half-Heusler TiCoSb [F-43m] by DFT-r2SCAN => calculated Eg 1.20 eV
Y3BiO6 [R-3], palladium in an interstitial position by r2SCAN, against HSE06's band edges => donor ionization energy ΔED from the conduction band edge 2.85 eV, acceptor CTL w.r.t. VBM 2.26 eV, deepest defect level measured from the nearest band edge 1.58 eV
Ti9C2N4 [P-3c1] by DFT-PBEsol => K0 234 GPa
MgCu2-type BaPt2(111) surface by RPBE => ΔE_N (RPBE) 0.13 eV
M-HoTaO4(010) surface by DFT-r2SCAN => r²SCAN adsorption energy E_ads of molecularly adsorbed H2 -0.12 eV
Ca2RhZn3 [R-3m] by DFT-r2SCAN => formation enthalpy -0.41 eV/atom
La2O(001) surface [P4/mmm] by DFT-r2SCAN => surface energy per unit area 0.77 J m-2
MoGaSi [Cmcm] by DFT-r2SCAN => calculated Eg 0.00 eV
Sc(NH3)Cl3 [P-1] by DFT-r2SCAN => K0 12 GPa
TiNb4C4 [I4/m] by DFT-r2SCAN (remark: the magnetic order is undecided) => total magnetic moment per atom 0.00 μ_B/atom
ordered In0.875Ga0.125AsF6 [R-3] by DFT-r2SCAN => volume per atom 15.0 Å³ per atom
Ca2AlNbO6 [P21/c] by DFT-r2SCAN => degree of elongation of the equilibrium particle shape 1.04, flatness of the crystal's equilibrium form 1.03, percentage of total facet area from the dominant form in the equilibrium morphology 24 %, Wulff-averaged surface energy 1.46 J m-2, energy of formation of a 5 nm nanocrystal -3.170 eV/atom, sphericity of the equilibrium crystal shape 0.939
TaGa [Cmcm] by r2SCAN+rVV10 => shear modulus μ 82 GPa, Young's modulus (Y) 214 GPa
Y15RuO16(O2)8 [Cm] by DFT-r2SCAN => formation enthalpy -3.03 eV/atom
Mg3Hg2Se5 [I-4m2], compare: mixture by DFT (LDA) => LDA equilibrium volume 26.30 Å³ per atom, LDA formation energy -0.808 eV/atom
MnGe2Se4 [C2/m] by r2SCAN+rVV10 => sliding barrier ΔE_slide 1.83 meV/Å^2, barrier height for layer gliding (at the higher-barrier gap where there are two) 1.83 meV/Å^2